Simulation summary

Crystal  Symmetry  Theory  Volume [Å³ per atom]
TaSn  I4/mmm  PET-OMat-S (machine-learned potential)  23
Be₂HF₃  C2  SevenNet-l3i5 (machine-learned potential)  13